Computed values

MEAM (force field) gives tetragonal AlN (P42/mnm) (+2% biaxial strain in the (110) plane) (remark: doubtful: it relaxed to a cell whose proportions differ from the given one's by over 8%) a strain energy Es of 9.931 meV/atom and a ⟨σ∥⟩ (tension positive) of 7.165 GPa. MACE-MPA-0 (machine-learned potential) predicts that monoclinic AlScCs2Te4 (C2) (+3% biaxial strain in the (001) plane, other dimensions held) has a strain energy Es of 4.088 meV/atom and a ⟨σ∥⟩ (tension positive) of 0.445 GPa. LDA predicts that rhombohedral ZrSe2 (R-3m) (-0.75% biaxial strain in the (0001) plane) has a strain energy Es of 0.998 meV/atom and a ⟨σ∥⟩ (tension positive) of -0.949 GPa. r²SCAN gives Cs2K2Mg4SbAs3 (I4mm) (+1.5% biaxial strain in the (001) plane) a strain energy Es of 2.251 meV/atom and a ⟨σ∥⟩ (tension positive) of 0.764 GPa.